r2SCAN+D4 run on ZrY4N3Cl4 (R-3m) finished: atomic volume = 18.9 Å³ per atom